{"formula": "rhombohedral lithium scandium sulfide (LiScS₂)", "sg": "R3̄m", "xc": "r2SCAN", "electronic permittivity by r2SCAN": 6.22}
{"formula": "monoclinic lithium magnesium gold carbide (LiMgAuC₄)", "sg": "C2", "xc": "r2SCAN", "electronic permittivity by r2SCAN": 3.85}
{"formula": "triclinic Pb₇Th₃Si₆O₂₅", "sg": "P1", "xc": "r2SCAN", "electronic permittivity by r2SCAN": 4.09}
{"formula": "orthorhombic Rb₂Li₅B₇O₁₄", "sg": "Ama2", "xc": "r2SCAN", "electronic permittivity by r2SCAN": 2.44}
{"formula": "tetragonal cesium rubidium aluminum chloride (Cs₃RbAl₄Cl₁₆)", "sg": "P4̄", "xc": "r2SCAN", "electronic permittivity by r2SCAN": 2.32}
{"formula": "LiAuF4", "sg": "C2/c", "xc": "r2SCAN", "electronic permittivity by r2SCAN": 2.54}
{"formula": "tetragonal rubidium cadmium tin oxide (Rb₂CdSnO₄)", "sg": "I4̄", "xc": "r2SCAN", "electronic permittivity by r2SCAN": 3.31}
{"formula": "rhombohedral Cs₃Au₃SbAs", "sg": "R3m", "xc": "r2SCAN", "electronic permittivity by r2SCAN": 6.99}
{"formula": "cubic BaSiF₆", "sg": "F4̄3m", "xc": "r2SCAN", "electronic permittivity by r2SCAN": 1.91}
{"formula": "cubic potassium copper rhodium chloride (K₂CuRhCl₆)", "sg": "Fm3̄m", "xc": "r2SCAN", "electronic permittivity by r2SCAN": 8.07}
{"formula": "monoclinic cesium iridium oxide (CsIrO₄)", "sg": "C2/c", "xc": "r2SCAN", "electronic permittivity by r2SCAN": 3.48}
{"formula": "NaAg3Bi2O6", "sg": "C2/c", "xc": "r2SCAN", "electronic permittivity by r2SCAN": 6.19}
{"formula": "ZnGa2GeAs4", "sg": "I-4", "xc": "r2SCAN", "electronic permittivity by r2SCAN": 13.05}
{"formula": "β-Na₂ThF₆", "xc": "r2SCAN", "electronic permittivity by r2SCAN": 2.25}
{"formula": "cubic cesium calcium magnesium fluoride (Cs₂CaMgF₆)", "sg": "Fm3̄m", "xc": "r2SCAN", "electronic permittivity by r2SCAN": 2.35}
{"formula": "K2Ga2GeAs4", "sg": "Ibam", "xc": "r2SCAN", "electronic permittivity by r2SCAN": 7.83}